First-principles data

formula  space group  case  functional  net spin on all the Ga atoms [electrons]  net spin on all the In atoms [electrons]  net spin on all the N atoms [electrons]  net spin on all the O atoms [electrons]  net spin on all the Zn atoms [electrons]
InGaZnO₄  P2/m, no. 10  interstitial N (Nᵢ), Ga/Zn row ordering, q = +2, S = 1/2, near-Cs symmetry  PBEsol on HSE06 geometries  0.00  0.01  0.61  0.36  0.01